NaSn2Te3 [Immm, #71] | DFT-PBEsol | density of states within about 0.2 eV of the Fermi energy 0.426 states/eV per atom
CaLaFe4Ge4 [P4/mmm] | DFT-PBEsol | density of states within about 0.2 eV of the Fermi energy 0.945 states/eV per atom | spin polarization near EF -45.55 % | Voigt–Reuss–Hill shear modulus 52.00 GPa | polycrystalline Young's modulus (Hill) 135.3 GPa | elastic stiffness c11 199.2 GPa | elastic stiffness c12 63.27 GPa